DFT results

Task: estimate the PET-OMat-S (machine-learned potential) result for Ag₃CuIn₂ (space group Pm, #6) (+0.75% shear deformation between [001] and [010]).
Answer: lowest optical phonon frequency at Γ (imaginary shown as negative) 44.80 cm^-1

Q: What does r2SCAN give for Cu₃In (space group Pm3̄m, #221) (at the lattice parameters of Ag₃In)?
A: The lowest optical phonon frequency at Γ (imaginary shown as negative) is -58.08 cm^-1.

Task: estimate the PBEsol result for Zr₃Pb (space group Cmcm, #63).
Answer: lowest optical phonon frequency at Γ (imaginary shown as negative) 71.54 cm^-1

Task: estimate the HSE06 result for HP-LaPdSn (under uniaxial strain of +4.5% in the [112̄0] direction).
Answer: lowest optical phonon frequency at Γ (imaginary shown as negative) 68.09 cm^-1